DFT results

Crystal & Space group & System & Functional & Remark & Result & measured \\
\hline
PbTiO3 & Fd-3m & (111) surface & r2SCAN+rVV10 & perhaps lowered by a distortion & surface energy 0.61 J/m2 & - \\
As-doped (10^17.3 cm⁻³) CdTe alloyed with 50% ZnTe and grown at 600 °C with an anion share of 0.1 & - & - & our DFT code (r2SCAN) & an upper limit & log10 of the compensating charge per cm³ 12 & - \\
LiI·H2O & Cmcm & - & r²SCAN & - & electronic permittivity by r2SCAN 3.17 & - \\
Cu1 K1 Te3 Zr1 & Cmcm & - & r2SCAN+rVV10 & - & net moment 0.00 μB/atom & - \\
HfNF & R-3m & - & r2SCAN+D4 & - & computed band gap 2.85 eV & - \\
Co3Se8 & R-3 & - & r²SCAN & - & volume 18.1 Å³/atom & - \\
+1.5% strained surface of Cl–Si–CH$_2$–Si–CH$_3$ dimers & - & - & Quantum ESPRESSO (PBE, equivalent core) & - & Si 2p shift of the left atom 0.78 eV; Si 2p shift of the right atom 0.35 eV & - \\
AlB2-type NbB$_2$ (11$\bar{2}$2) & - & - & r²SCAN & - & surface energy 2.07 J/m2 & - \\
B2 C2 Gd1 & P4/mbm & - & r²SCAN & - & largest atomic moment 6.97 μB; magnetisation 0.00 T; size of the spin polarisation at Fermi level 0.0 %; lead of parallel spins over the best other order -6 meV per magnetic atom & - \\
Ag1 Cu2 I3 & Imm2 & - & HSE & - & computed least direct gap 2.49 eV & - \\
Ga4 Lu1 Ni1 & Cmcm & - & r²SCAN & - & energy of formation -0.52 eV/atom & - \\
Li$_2$WO$_4$-I & - & - & r²SCAN & - & energy of formation -2.42 eV/atom & formation enthalpy = -1603 kJ/mol \\
BaAlSiH & P3m1 & - & r²SCAN & - & energy of formation -0.55 eV/atom & - \\
HfO2: monoclinic HfO2 with 3 C and 1 Ti added, and 1 Hf and 1 O removed, in charge state +2, structure 4b6c3e & - & - & r²SCAN & - & energy from the start -2.69 eV & - \\
60 nm of germanium doped to 3×10²⁰ cm⁻³ with gallium over a background antimony concentration of 1×10¹⁷ cm⁻³ following a 200 s anneal at 700 °C & - & - & r2SCAN solubilities by mass action, with pair-diffusion equations & - & active dopant at the surface 29.9 10¹⁹ cm⁻³ & - \\
Al7 Tb1 Th2 & Cmmm & - & r²SCAN & - & energy of formation -0.33 eV/atom & - \\